1. RbPtAs (P2₁/c, monoclinic): r2SCAN meta-GGA E_f -0.63 eV/atom
2. CuFeVO₅ (P1̄, triclinic): r2SCAN meta-GGA E_f -1.79 eV/atom
3. KCuBe₂As₂ (R3̄m, rhombohedral): HSE06+D3 E_f -0.24 eV/atom
4. PCl₆ (P1̄, triclinic): r²SCAN+D4 E_f -0.68 eV/atom
5. Li₂MnScO₄ (P1̄, triclinic): r2SCAN meta-GGA E_f -2.60 eV/atom
6. Ta4FeP (P4/nbm): r2SCAN meta-GGA E_f -0.53 eV/atom
7. CsNaBaBr₄ (Pnma, orthorhombic): HSEsol E_f -2.01 eV/atom
8. Li₃Ge (Fm3̄m, cubic): DFT (PBE) E_f -0.34 eV/atom
9. MgZrOsSn (F4̄3m, cubic): r2SCAN meta-GGA E_f -0.31 eV/atom
10. Co₆H (R3̄, rhombohedral): r2SCAN meta-GGA E_f 0.05 eV/atom
11. LuMoN3 (R3c): r²SCAN+rVV10 E_f -1.09 eV/atom
12. Li3BiHgS4 (Cm): r²SCAN+rVV10 E_f -0.90 eV/atom
13. AlH3TeO6 (P63): r²SCAN+rVV10 E_f -1.58 eV/atom
14. Mg₇Bi₅ (R3m, rhombohedral): r²SCAN+rVV10 E_f -0.24 eV/atom
15. K2GeTeO6 (R3): r2SCAN meta-GGA E_f -1.65 eV/atom
16. Li₂MgSnSe₄ (Pmn2₁, orthorhombic): r²SCAN+rVV10 E_f -1.09 eV/atom